At the r²SCAN level, Mg1 Ni1 Rh1 Sb1 [F-43m, #216] shows an E_f of -0.34 eV/atom.
According to r²SCAN, Nb4SnB2S [P-6m2] has an E_f of -0.76 eV/atom.
According to r2SCAN+U+rVV10, Cl4 Fe1 K1 Rb1 [P2_1, #4] has an E_f of -1.80 eV/atom.
According to r²SCAN, Al3 S14 Y6 [P3, #143] has an E_f of -1.94 eV/atom.